We ran PBEsol on HSE06 geometries on the niobium–tin complex (Nb$_\text{Hf}$–Sn$_\text{Hf}$) in monoclinic hafnia (charge -2, spin 1/2, about C1 symmetry, nucleus: Nb with 7 O at 1.95 to 2.28 Å, part of the defect and with the most spin) and found that its site spin magnetisation (Voronoi-cell integration) is 0.671 electrons.

When the gold–indium complex (Au$_\text{Si}$–In$_\text{Si}$) in silicon (charge +1, spin 1/2, about Cs symmetry, nucleus: Si with 3 Si at 2.33 to 2.35 Å and 1 In at 2.54 Å, 6.27 Å from the atom with the most spin) is calculated with DD-PBE0 on HSE06 geometries, the site spin magnetisation (Voronoi-cell integration) is 0.049 electrons.

When the carbon–sulfur complex (C$_\text{Si}$–S$_\text{C}$) in 4H-silicon carbide (P6$_3$mc) (4H polytype, charge +1, spin 1/2, on the hexagonal site of C and the quasi-cubic site of Si, about Cs symmetry, nucleus: Si with 4 C at 1.87 to 1.89 Å, 2.61 Å from the atom with the most spin, mean of 2 alike) is calculated with DFT-HSE06, the site spin magnetisation (Voronoi-cell integration) is 0.034 electrons, the atomic s spin population ρ$_s$ (PAW sphere) is 0.006 electrons, the PAW-sphere p spin population of the atom is 0.006 electrons and the d contribution to the site's PAW-sphere spin magnetisation is 0.007 electrons.

When Cr on Hf's site in HfZrO4 (Pc) (polar orthorhombic phase, Hf and Zr in alternate (001) planes, charge 0, spin 1, about C1 symmetry, nucleus: Cr with 6 O at 1.79 to 2.15 Å, part of the defect and with the most spin) is calculated with PBEsol on HSE06 geometries, the site spin magnetisation (Voronoi-cell integration) is 1.932 electrons.

We ran r2SCAN on HSE06 geometries on the nitrogen–vacancy complex (N$_\text{Ge}$–Va$_\text{Ge}$) in germanium (at the measured lattice, charge -2, spin 1/2, about Cs symmetry, nucleus: Ge with 4 Ge at 2.45 to 2.47 Å, 4.28 Å from the atom with the most spin, mean of 2 alike) (remark: probably depends on the cell's size; sensitive to the k-mesh) and found that its site spin magnetisation (Voronoi-cell integration) is 0.021 electrons.

When Mn replacing Y in bixbyite yttrium oxide (charge +1, spin 3/2, on the Y site with 6 O at a mean 2.28 Å, about S6 symmetry, nucleus: Y with 6 O at 2.24 to 2.37 Å, 3.44 Å from the atom with the most spin, mean of 6 alike) is calculated with PBEsol on HSE06 geometries, the site spin magnetisation (Voronoi-cell integration) is 0.004 electrons.

When vanadium (V, which isn't a vacancy) on Hf's site in HfSiO4 (I41/amd) (charge 0, spin 1/2, about D2d symmetry, nucleus: O with 1 Si at 1.62 Å and 2 Hf at 2.12 to 2.26 Å, 4.04 Å from the atom with the most spin, mean of 8 alike) is calculated with r2SCAN on HSE06 geometries, the site spin magnetisation (Voronoi-cell integration) is 0.001 electrons.

When the silicon–yttrium complex (Si$_\text{La}$–Y$_\text{La}$) in A-type lanthana (charge 0, spin 1/2, about Cs symmetry, nucleus: La with 7 O at 2.37 to 2.83 Å, 5.2 Å from the atom with the most spin) is calculated with DD-PBE0 on HSE06 geometries (remark: this charge is never the stable one), the site spin magnetisation (Voronoi-cell integration) is 0.052 electrons.

When the silicon–silicon complex (Si$_\text{Al}$–Si$_\text{Al}$) in θ-aluminum oxide (C2/m) (charge +1, spin 1/2, on the Al site with 4 O at a mean 1.77 Å and the Al site with 4 O at a mean 1.77 Å, about Cs symmetry, nucleus: Si with 4 O at 1.67 to 1.73 Å, part of the defect and with the most spin, mean of 2 alike) is calculated with DFT-HSE06 (remark: this charge is never the stable one), the site spin magnetisation (Voronoi-cell integration) is 0.267 electrons, the atomic s spin population ρ$_s$ (PAW sphere) is 0.033 electrons, the PAW-sphere p spin population of the atom is 0.061 electrons and the d contribution to the site's PAW-sphere spin magnetisation is 0.032 electrons.

When N on C's site next to O on C's site in C (Fd-3m) (charge 0, spin 1/2, about Cs symmetry, nucleus: C with 4 C at 1.54 to 1.55 Å, 2.51 Å from the atom with the most spin, mean of 2 alike) is calculated with r2SCAN on HSE06 geometries, the site spin magnetisation (Voronoi-cell integration) is 0.012 electrons.

We ran DFT-HSE06 on Cl on O's site next to a vacancy of O in monoclinic ZrO2 (P21/c) (charge 0, spin 1/2, on the O site with 3 Zr at a mean 2.09 Å and the O site with 3 Zr at a mean 2.09 Å, about C1 symmetry, nucleus: Zr with 7 O at 2.06 to 2.25 Å, 3.36 Å from the atom with the most spin) and found that its site spin magnetisation (Voronoi-cell integration) is 0.019 electrons, its atomic s spin population ρ$_s$ (PAW sphere) is 0.002 electrons and its d contribution to the site's PAW-sphere spin magnetisation is 0.015 electrons.

When Rh on Ga's site in InGaZnO4 (P2/m) (Ga and Zn ordered in rows, charge -1, spin 1/2, about Cs symmetry, nucleus: Zn with 4 O at 1.95 to 1.99 Å, 3.14 Å from the atom with the most spin, mean of 2 alike) is calculated with DD-PBE0 on HSE06 geometries, the site spin magnetisation (Voronoi-cell integration) is 0.013 electrons.

We ran DD-PBE0 on HSE06 geometries on palladium incorporated on the tin sublattice (Pd$_\text{Sn}$) in rutile tin dioxide (charge +1, spin 1/2, about C2v symmetry, nucleus: Pd with 6 O at 1.95 to 2.00 Å, part of the defect, 1.95 Å from the atom with the most spin) and found that its site spin magnetisation (Voronoi-cell integration) is 0.147 electrons.

When the zinc–vacancy complex (Zn$_\text{Al}$–Va$_\text{N}$) in aluminum nitride (charge +1, spin 1/2, about Cs symmetry, nucleus: Al with 4 N at 1.87 to 1.92 Å, 2.99 Å from the atom with the most spin, mean of 2 alike) is calculated with DFT-HSE06, the site spin magnetisation (Voronoi-cell integration) is 0.004 electrons, the atomic s spin population ρ$_s$ (PAW sphere) is 0.001 electrons and the PAW-sphere p spin population of the atom is 0.001 electrons.

We ran DFT-HSE06 on the silver–vacancy complex (Ag$_\text{Zn}$–Va$_\text{Zn}$) in zinc oxide (charge 0, spin 1/2, about Cs symmetry, nucleus: Ag with 4 O at 1.89 to 2.29 Å, part of the defect, 4.58 Å from the atom with the most spin) and found that its site spin magnetisation (Voronoi-cell integration) is 0.000 electrons.

We ran DD-PBE0 on HSE06 geometries on the germanium–nitrogen complex (Ge$_\text{Ga}$–N$_\text{O}$) in β-gallium(III) oxide (C2/m) (charge +1, spin 1/2, on the Ga site with 4 O at a mean 1.84 Å and the O site with 3 Ga at a mean 1.87 Å, about C1 symmetry, nucleus: Ga with 4 O at 1.83 to 1.86 Å, 3.42 Å from the atom with the most spin) and found that its site spin magnetisation (Voronoi-cell integration) is -0.001 electrons.